Simulation summary

When Al solute at the Σ13 (510)/[001] symmetrical tilt grain boundary of fcc Cu (one impurity atom per 0.98 nm²) is calculated with RPBE (remark: only its sign in r2SCAN was checked against measurements), the change in ideal work of separation per segregant atom, Rice-Wang thermodynamic model, segregant at its most favourable site on either fracture surface (negative if embrittling) is 0.12 eV.

When Ag at the Σ19 (116)[1-10] symmetric tilt grain boundary in bcc Mo (one solute atom per 0.61 nm²) is calculated with RPBE (remark: only its sign in r2SCAN was checked against measurements), the Δ(2γ_int) per solute atom in the Rice-Wang model, solute in the as-cleaved position (negative = embrittling) is -0.71 eV.